First-principles data

Within B3LYP-D4/C-PCM with no outer waters, the [Ir(OH)₂(H₂O)₄]²⁺ complex in water (spin-1/2 octahedral complex) is found to have a O-H bond length of the most positive H of 0.977 Å, a zero-point energy of 348.1 kJ/mol and a coordination number of Ir of 6. Within B3LYP-D4/C-PCM with no outer waters, the [Pb(NH₂OH)(H₂O)₅]²⁺ complex in water (distorted pentagonal pyramidal, singlet, ligand bound by 1 O on N, protonated at amine N; ligand, in any protonation state: hydroxylamine) is found to have a O-H bond length of the most positive H of 0.971 Å, a zero-point energy of 423.3 kJ/mol and a coordination number of Pb of 6. aqueous [W(OH)5(H2O)]⁻ (distorted octahedral, triplet) was studied in B3LYP-D4/C-PCM with no outer waters, where its O-H bond length of the most positive H equals 0.972 Å, its zero-point energy equals 231.5 kJ/mol and its coordination number of W equals 6. Within B3LYP-D4/C-PCM with no outer waters, [YF₅(H₂O)]2- (solvent: water) (octahedrally coordinated, singlet spin state) is found to have a O-H bond length of the most positive H of 0.971 Å, a zero-point energy of 77.8 kJ/mol and a coordination number of Y of 6. Within B3LYP-D4/C-PCM with no outer waters, [VO(C₂H₃O₂)(OH)₂(H₂O)] in aqueous solution (distorted octahedral, singlet, ligand bound by 2 carboxyl O; ligand, in any protonation state: acetate) is found to have a O-H bond length of the most positive H of 0.970 Å, a zero-point energy of 276.9 kJ/mol and a coordination number of V of 6. [Sb(C₃H₂O₄)(OH)(H₂O)] in aqueous solution (seesaw, singlet, ligand bound by 2 carboxyl O; ligand, in any protonation state: malonate) was studied in B3LYP-D4/C-PCM with no outer waters, where its O-H bond length of the most positive H equals 0.973 Å, its zero-point energy equals 239.7 kJ/mol and its coordination number of Sb equals 4. [Mo(OH)₃(H₂O)₃] in aqueous solution (octahedrally coordinated, quartet spin state) was studied in B3LYP-D4/C-PCM with no outer waters, where its O-H bond length of the most positive H equals 0.971 Å, its zero-point energy equals 289.3 kJ/mol and its coordination number of Mo equals 6. [TeO₂F(OH)₃]2- (solvent: water) (octahedrally coordinated, singlet spin state) was studied in B3LYP-D4/C-PCM with no outer waters, where its O-H bond length of the most positive H equals 0.972 Å, its zero-point energy equals 122.1 kJ/mol and its coordination number of Te equals 6. Within B3LYP-D4/C-PCM with no outer waters, aqueous [Sn(C2H3N3)(OH)(H2O)2]⁺ (distorted seesaw, singlet, ligand bound by 1 ring N, protonated at ring N; ligand, in any protonation state: 1,2,4-triazole) is found to have a O-H bond length of the most positive H of 0.972 Å, a zero-point energy of 320.8 kJ/mol and a coordination number of Sn of 4. Within B3LYP-D4/C-PCM with no outer waters, [GeF₂(OH)₄]2- (solvent: water) (octahedrally coordinated, singlet spin state) is found to have a O-H bond length of the most positive H of 0.968 Å, a zero-point energy of 149.0 kJ/mol and a coordination number of Ge of 6. Within B3LYP-D4/C-PCM with no outer waters, [BF(OH)₃]− in water (tetrahedral geometry, singlet state) is found to have a O-H bond length of the most positive H of 0.967 Å, a zero-point energy of 125.7 kJ/mol and a coordination number of B of 4. Within B3LYP-D4/C-PCM with no outer waters, [WO₂(C₂H₄NO₂)(OH)(H₂O)] in aqueous solution (distorted octahedral, singlet, ligand bound by 1 amine N and 1 carboxyl O; ligand, in any protonation state: glycinate) is found to have a O-H bond length of the most positive H of 0.971 Å, a zero-point energy of 302.2 kJ/mol and a coordination number of W of 6.